DFT results

PET-OMat-S (machine-learned potential) run on CuPtSbS2 (Cmc21) finished: bulk modulus B = 93 GPa
DFT (PBEsol) run on Al2Nb3 (P4/mbm) finished: bulk modulus B = 167 GPa
PET-OMat-S (machine-learned potential) run on InLiSb (P-3m1) finished: bulk modulus B = 30 GPa
MACE-MPA-0 (machine-learned potential) run on Ti2CP (P63/mmc) finished: bulk modulus B = 195 GPa
DFT (PBEsol) run on ordered MgS0.8Se0.2 (R3m) finished: bulk modulus B = 55 GPa
HSEsol run on TiTa2C2 (Immm) finished: bulk modulus B = 249 GPa
PET-MAD-S 1.6 (machine-learned potential) run on Ca2NF (Fd-3m) finished: bulk modulus B = 73 GPa
SevenNet-0 (machine-learned potential) run on CaLiCl3 (R3c) finished: bulk modulus B = 18 GPa